First-principles data

[HSE06] diamond cubic silicon, Mo interstitial, charge +1, spin 1/2, about C3v symmetry, nucleus: Si with 4 Si at 2.34 to 2.35 Å, 4.83 Å from the atom with the most spin (remark: sensitive to the k-mesh; rough, as it's sensitive to the k-mesh; the isotropic part lacks core polarization): isotropic ²⁹Si hyperfine coupling a = -40.7 MHz, axial ²⁹Si hyperfine coupling b (A∥ = a + 2b) = -8.40 MHz
[transition-state theory on optB88-vdW//r²SCAN+rVV10 (no better than guessing on published processes)] bare Si(100), with buckled dimers (p(2×2)) versus dried amorphous SiO2, with strained, exposed Si and 1.4 free OH per nm², initial uptake of SiHCl3 with no inhibitor, precursor gas at 10 Pa (remark: r2SCAN+rVV10 missed its lab check on sticking probabilities; first steps on ideal surfaces, not a film's selectivity; one patch of a glass that a learned potential made; the limits are for a further step that takes 1 s or no time; the slab has a lower form; this approach missed its lab check on selectivity; uptake on dried SiO2 may be too high): lower limit of log10 of the uptake rate on bare Si over that on dried SiO2 (400 °C) = 0.5, lower limit of log10 of the uptake rate on bare Si over that on dried SiO2 (500 °C) = 0.5, lower limit of log10 of the uptake rate on bare Si over that on dried SiO2 (600 °C) = 0.2, upper limit of log10 of the uptake rate on bare Si over that on dried SiO2 (400 °C) = 3.4, upper limit of log10 of the uptake rate on bare Si over that on dried SiO2 (500 °C) = 3.8, upper limit of log10 of the uptake rate on bare Si over that on dried SiO2 (600 °C) = 3.1
[ωB97M-V//ωB97X-D3(BJ)] gas-phase dissociation Al(iBu)2⁻ → Al(iBu) + iBu⁻ (remark: not checked against measurements): dissociation energy at 0 K = 2.75 eV
[r²SCAN] β-molybdenum disilicide in P6_222, no. 180, Cu interstitial (remark: may be far off, from a poor partition): Bader charge of the Cu atom (defect charge +1) = -1.94 e
[ωB97M(2) with measured sublimation enthalpies and rev-vdW-DF2's formation energy of the solid] the reaction Co(CO)4(g) + 2 SiH4(g) → CoSi2(s) + 4 CO(g) + 4 H2(g) (remark: the same calculation in ωB97M-V missed its lab check): reaction enthalpy at 298 K = 1.18 eV
[scalar-relativistic CCSD(T)] an isolated pair of neutral He and Sb atoms, lowest electronic state found, head-on collision, by centre-of-mass energy (remark: not checked against measurements): distance of closest approach (at 1000 eV) = 0.2855 Å, distance of closest approach (at 3000 eV) = 0.1624 Å
[ωB97M-V//r²SCAN+rVV10] a-Si3N4 with an areal density of 4.3 per nm² for NH2 and 4.3 per nm² for NH, reaction N-H* + HfCp2Cl2 → N-Hf(C5H5)2Cl* + HCl (HfCp2Cl2 = dichlorobis(cyclopentadienyl)hafnium) at a full inhibitor layer of acetic acid (bound by AcOH + NH2* → C2H3O2* + NH3; 4.3 per nm²), supercell area of 1.16 nm² (remark: not checked against measurements; a higher saddle may lie on the way; a spectator ligand has slipped on or left its metal; its edge-sharing tetrahedra may be unusually reactive; one patch of a glass that a learned potential made; the slab has a lower form): transition-state energy (relative to the separated reactants) = 2.81 eV, activation barrier (from the adsorbed state) = 3.89 eV, shift of the transition-state energy by the inhibitor (inhibited less uninhibited surface, each at its best site) = 2.85 eV
[r²SCAN] Sb-doped 4H-SiC (P6₃mc, 3.0×10²¹ cm⁻³, 6.25% of Si sites substituted), periodic array of neutral dopants, site beside 4 C (quasi-cubic), at the undoped r2SCAN lattice, site symmetry 3m (remark: not checked against measurements; another form is close in energy, and other methods may prefer it): change from spin-orbit coupling in the Fermi level's depth in the band (undoped host with as many electrons in rigid bands) = 0.000 eV
[HSE06 on r²SCAN geometries] In-Ga-Zn oxide (amorphous, 4:2:3 metal atomic ratio), O atom (bonded to 2 In and 2 Ga; 3.32 Å from the defect) at interstitial H (charge -1; as H on metal; nearest metals In at 1.8 Å, In at 2.2 Å, Zn at 2.4 Å, In at 2.5 Å and In at 3.1 Å) (remark: such values missed their lab check; a learned potential made the glass; usually not the lowest form at this charge): quadrupole coupling C_Q of ¹⁷O = -2.35 MHz
[HSE06] alpha-aluminum oxide in R-3c, no. 167, H-C pair (H_{i}–C_{Al}), charge -1, spin 1/2, about C1 symmetry, nucleus: H with 1 C at 1.05 Å, part of the defect, 1.05 Å from the atom with the most spin (remark: this charge is never the stable one): principal ¹H hyperfine value (smallest in size) = 19.6 MHz, principal ¹H hyperfine value (middle in size) = -29.8 MHz, principal ¹H hyperfine value (largest in size) = -54.7 MHz
[HSE06] monoclinic IGZO in P2/m, no. 10, native Ga interstitial, cation-ordered structure, total magnetic moment 1 μB for q = +2 and 0 μB for q = +1, metastable configuration at q = +2 (remark: one charge is never the lowest (negative U); the same atoms are lower as another defect): transition level above valence band (+2/+1) = 2.53 eV, transition level below conduction band (+2/+1) = 0.49 eV
[one-shot HSE06 on r²SCAN+rVV10 orbitals and geometries] unsupported 5-cation-layer Hf0.5Zr0.5O2 (-111) slab cleaved from the monoclinic P21/c phase, alternating Hf/Zr layers, 1 substitution(s) of 2 F for one O per 44 Å² cell on each side (remark: not checked against measurements): surface energy (mean of both faces, relative to the crystal and free HF and H2O at 0 K) = 0.3 J/m2, energy relative to the bulk monoclinic (P21/c) phase and free HF and H2O at 0 K = 78.2 meV per cation, energy change from the bare film (per O replaced by 2 F, taking up HF and giving off H2O, negative if favorable) = -2.187 eV, change in ionisation energy from the bare film (from the bulk band edge, mean of both faces) = 0.16 eV
[ωB97X-D3(BJ)] gas-phase oxidative addition of SiH2Cl2 to PtCl2(CO) to form Pt(SiH2Cl)Cl3(CO): Hirshfeld charge on the Pt in the first reactant = 0.41 e, Si-Cl distance (reacting bond in the second reactant) = 2.04 Å, Si-Cl Mayer bond order (reacting bond in the second reactant) = 1.18, Hirshfeld charge on the Si in the second reactant = 0.35 e
[HSE06 on r²SCAN geometries] indium zinc oxide (amorphous, 1 In per 2 Zn), In atom (bonded to 5 O; 3.98 Å from the defect) at an O vacancy holding one H (charge -1; as H on metal; the missing O was bonded to 1 In and 3 Zn; nearest metals In at 1.9 Å, Zn at 1.9 Å, Zn at 2.3 Å, Zn at 2.4 Å and Zn at 3.6 Å) (remark: such values missed their lab check, which had only other elements; a learned potential made the glass; it may ionize in a larger cell; metals trap two of the electrons, and in HSE06 such forms are almost never as stable as charge +1): quadrupole coupling C_Q of ¹¹⁵In = -191 MHz
[r²SCAN+rVV10] bare α-quartz SiO2(0001), closed by siloxane bridges, reaction H2O → OH* + H* (dissociative adsorption), 1.44 nm² cell (remark: the saddle covers only part of the step): zero-point correction to the activation barrier (from the adsorbed state) = -0.01 eV, zero-point correction to the transition-state energy (relative to the separated reactants) = 0.02 eV
[HSE06 ΔSCF on r²SCAN+rVV10 geometries] gaseous N,N'-diisopropylformamidine (HiPr-fmd), C atom (bonded to H, N and 2 C; C-N 1.45 Å, C-C 1.52 to 1.53 Å), in the isolated-molecule limit: core-level C 1s binding energy (from the vacuum level, calibrated to one measured line) = 290.97 eV, core-level C 1s binding-energy shift (relative to C bonded to 4 H in gaseous CH4) = 0.13 eV
[ωB97M-V//ωB97X-D3(BJ)] gas-phase dissociation SnMe(OH)⁻ → Sn(OH) + CH3⁻ (remark: not checked against measurements): dissociation energy at 0 K = 3.00 eV
[r²SCAN+rVV10] one copper atom on an unsupported, defect-free hexagonal bilayer of SiO2, as-landed position, N_sheet = 84 with PBC: highest filled level relative to the vacuum (on the atom's side) = -4.78 eV, lowest empty level relative to the vacuum (on the atom's side) = -3.36 eV
[PBEsol + Boltzmann transport with a constant mean free path] A15 Mo3Al in Pm-3n, r2SCAN structure (remark: the same calculation in r2SCAN missed its lab check; the mean Hall coefficient's sign depends on the scattering that is assumed): ordinary weak-field Hall coefficient at 295 K (negative if electron-like) = -1.49 ×10⁻¹⁰ m³/C
[harmonic transition-state theory on rev-vdW-DF2] decomposition of surface-bound SiH4 to surface-bound SiH3 and H on Mo(110) with 5.3 coadsorbed Cl atoms per nm², A = 1.12 nm² (remark: this method missed its lab check on clean surfaces' barriers; the layer rearranges into a higher form than its reference, and a lower one may exist): log10 of the backward rate constant in s⁻¹ (300 °C, per site at unit coverages) = 7.8, log10 of the reaction probability per collision from the gas (300 °C, if the layer doesn't block it) = 0.0
[ωB97M-V//ωB97X-D3(BJ)] the gas-phase dissociation RuH2Cl⁺ (rearranged) → RuH2⁺ (rearranged) + Cl (remark: not checked against measurements; a ground state's spin is unsure): dissociation energy at 0 K = 2.47 eV
[LDA] antipolar orthorhombic (Pbca) ZrO2 with La on 12.5% of the cation sites and compensating vacancies on 3.12% of the O sites, with the dopants filling adjacent cation planes in turn, normal to the polar phase's b axis, σ = 0, Zr28La4O62 supercell (remark: not checked against measurements): shortest edge of the pseudocubic cell = 5.075 Å, middle edge of the pseudocubic cell = 5.109 Å, longest edge of the pseudocubic cell = 5.238 Å
[ωB97X-D3(BJ)] gaseous Ni(CO)2(PMe3)⁺, doublet, cation of: dicarbonyl(trimethylphosphine)nickel: shortest Ni-C distance (center to ligand) = 1.927 Å, longest Ni-C distance (center to ligand) = 1.941 Å, Ni-P distance = 2.284 Å, C-Ni-C angle = 102 degrees, smallest C-Ni-P angle = 103 degrees, largest C-Ni-P angle = 155 degrees
[r²SCAN+rVV10] initially bare monoclinic HfO2 (-111) surface at a HBr coverage of 1.5 nm⁻², cell area 1.31 nm² (remark: from a provisional projection): mean ICOHP of the intact back bonds to O before the modification (surface Hf bonded to 1 Br of the added atoms) = -4.89 eV, mean ICOHP of the intact back bonds to O after the modification (surface Hf bonded to 1 Br of the added atoms) = -4.34 eV
[scalar-relativistic r²SCAN] isolated Si⁰–Bi⁰ atom pair, head-on impact, CM-frame energies, lowest electronic state obtained (remark: not checked against measurements): distance of closest approach (at 300 eV) = 0.841 Å, distance of closest approach (at 1000 eV) = 0.596 Å, distance of closest approach (at 3000 eV) = 0.4137 Å
[ωB97M-V/C-PCM//B3LYP-D4 with no outer waters] aqueous half-reaction [MoOF(OH)3]⁻ + H2O + H⁺ + e⁻ ⇌ [MoF(OH)4(H2O)]⁻ (remark: the same calculation in ωB97M-V/SMD missed its lab check): standard reduction potential vs SHE = -0.67 V
[optB88-vdW//rev-vdW-DF2] cyclo[C(CH2CH3)CH2CH2CH2CH] adsorbed on Ni-terminated δ-Ni2Si(100) (axes b < a < c) (remark: the same calculation in rev-vdW-DF2 missed its lab check): adsorption energy (negative if bound) = -1.65 eV, formation energy (against CH4(g) and H2(g)) = 4.23 eV
[rev-vdW-DF2//r²SCAN+rVV10] wurtzite CoO(0001) with 5.7 bridging OH per nm² (a model of cobalt's native oxide), ethanol adsorbed, 1.40 nm² cell (remark: not checked against measurements; includes a rearrangement of the surface; this method nearly closes the oxide's gap): molecular adsorption energy (negative if bound) = -1.08 eV
[binary-encounter-Bethe (BEB) theory on Hartree-Fock orbitals with an ωB97M-V threshold] gaseous Ru(cod), name: (1,5-cyclooctadiene)ruthenium (remark: not checked against measurements; Hartree-Fock's electronic state may differ from DFT's): peak total electron-impact ionization cross section = 27.4 Å², electron energy at the peak of the ionization cross section = 72 eV
[r²SCAN+rVV10] Ru grown pseudomorphically on the clean TiN(100) surface, 1 ML film: work function = 4.02 eV, shortest distance from the first layer to substrate N = 1.94 Å, Bader charge per atom of the first layer = -0.22 e, magnitude of the top layer's Hirshfeld spin moment per atom = 0.00 μB, top layer's d-band centre relative to the Fermi level = -1.07 eV
[transition-state theory on rev-vdW-DF2//r²SCAN+rVV10] clean Cu(111) surface, MoOCl4 adsorbed, supercell area of 0.88 nm² (remark: this method missed its lab check on desorption): Arrhenius activation energy of molecular desorption (250 °C) = 2.08 eV, log10 of the rate constant of molecular desorption in s⁻¹ (150 °C) = -7.8, log10 of the rate constant of molecular desorption in s⁻¹ (250 °C) = -3.0, log10 of the rate constant of molecular desorption in s⁻¹ (350 °C) = 0.2, log10 of the rate constant of molecular desorption in s⁻¹ (450 °C) = 2.5
[TASK on r²SCAN geometries] Sn-doped 4H-SiC (P6₃mc, 1.0×10²¹ cm⁻³, 2.08% of Si sites substituted), uncharged dopants in a regular array, each on a hexagonal site next to 4 carbon atoms, r2SCAN lattice as before doping, 3m symmetry at the dopant, SOC ignored (remark: not checked against measurements; another form is close in energy, and other methods may prefer it): dopant scattering potential for electrons (rms matrix element times cell volume, between states 1.18 Å⁻¹ apart and 0.00 eV from the band edge) = 18 eV Å³